First-principles data

baddeleyite-type hafnium dioxide, Si_{Hf}–Oᵢ, charge +1, spin 1/2, about C1 symmetry, nucleus: O with 4 Hf at 2.12 to 2.24 Å, 3.58 Å from the atom with the most spin; DD-PBE0 on HSE06 geometries; isotropic ¹⁷O HFCC: -4.70 MHz; anisotropic ¹⁷O hyperfine coupling constant b (A∥ = a + 2b): -3.28 MHz; quadrupolar coupling constant χ of oxygen-17: -0.74 MHz; Voronoi atomic spin population ρ: 0.018 electrons
the reaction HCO* → CO* + H* on Al-terminated θ-CuAl2(001); rev-vdW-DF2 (remark: not checked against measurements); reaction energy at infinite separation of the adsorbed species: 1.28 eV
D022 Al₃Hf, Al3Ti-type (D0_22) monocrystal with (100) top facet, current flow along [010], zero surface specularity; r2SCAN + a Boltzmann size-effect model (remark: not checked against measurements; its bulk resistivity comes from a calculation that missed its lab check); ρ(295 K) of a square wire, w = h = 5 nm: 44.4 μΩ·cm; ρ(295 K) of a square wire, w = h = 10 nm: 26.8 μΩ·cm; ρ(295 K) of a square wire, w = h = 20 nm: 17.7 μΩ·cm
the reaction POF3* → PF2O* + F* on Rh(211); optB88-vdW//rev-vdW-DF2 (remark: not checked against measurements); reaction energy at infinite separation of the adsorbed species: -1.02 eV
mixed OH- and H-terminated Ge(100)-(2×1), one of each on every dimer, OH all on one side of the dimer row, reaction O-H* + BCl3 → O-BCl2* + HCl (first ligand exchange), A = 1.28 nm² per surface cell; ωB97M-V//r2SCAN+rVV10 (remark: r2SCAN+rVV10 missed its lab check on barriers); activation energy from the adsorbed state: 0.96 eV; apparent barrier referenced to separated reactants: -0.61 eV; backward barrier from the adsorbed products: 0.55 eV
baddeleyite (zirconium oxide), N_{O}–V_{O}, charge 0, spin 1/2, on the O site with 4 Zr at a mean 2.21 Å and the O site with 3 Zr at a mean 2.09 Å, about C1 symmetry, nucleus: Zr with 6 O at 2.08 to 2.28 Å and 1 N at 2.21 Å, 6.23 Å from the atom with the most spin; HSE06 hybrid DFT (remark: not checked against measurements); ⁹¹Zr nuclear quadrupole coupling constant (NQCC): -29.0 MHz; η: 0.25
anatase titania, P_{O}; r2SCAN with HSE06 band edges (remark: an unsure finite-size correction; the host's gap is unsure; this method missed its lab check); (+7/+5) CTL above the VBM: 3.05 eV; (+7/+5) CTL below the CBM: 0.58 eV
dissociation of adsorbed MoOF into adsorbed MoO and F on Mo(110); harmonic transition-state theory on r2SCAN+rVV10//rev-vdW-DF2 (remark: the same calculation in rev-vdW-DF2 missed its lab check on barriers); decadic logarithm of the forward rate coefficient in s⁻¹ at 200 °C: 4.5; decadic logarithm of the forward rate coefficient in s⁻¹ at 300 °C: 5.9; decadic logarithm of the forward rate coefficient in s⁻¹ at 400 °C: 6.9; log10 of the reverse rate constant in s⁻¹ at 300 °C, per site at unit coverages: 9.8
gas-phase reaction Hf(NMe2)4(py) → Hf(NMe2)4 + pyridine, py: pyridine; a collision-limit estimate on ωB97M(2)//PBE0-D3(BJ) (remark: not checked against measurements); log10 of the upper-bound first-order rate constant (s⁻¹) in the high-pressure limit at 200 °C: 12.7
In₂S₃ monolayer (α-In₂Se₃ prototype), at +1% biaxial strain, in a form with sixfold metals and the middle anion moved along a lattice vector, on the polar form's lattice; r2SCAN+rVV10 (remark: not checked against measurements); energy measured from that of the polar configuration: 3.55 meV per 5-atom cell
electron-impact ion-pair formation from gas-phase OsS₃ giving OsS₂⁺ and S⁻; B2GP-PLYP-D3(BJ)//ωB97X-D3(BJ) (remark: not checked against measurements; spin-contaminated); thermochemical threshold Eth(0 K): 11.73 eV
3C-silicon carbide (F4̄3m, #216), Sc_{Si}, q = -1, defect density 1×10²⁰ cm⁻³, without phonon-carrier scattering; HSE06 (partly with r2SCAN force constants) + T-matrix and Boltzmann transport (remark: the same calculation in r2SCAN missed its lab check on dopants that give free carriers; the defect's scattering is probably a little low; may not be converged in the phonon mesh; from a small supercell, whose images affect the defect strongly); drop in κ_lat at T = 300 K: 51 %; thermal resistivity increment ΔW (300 K): 2.0 m K/kW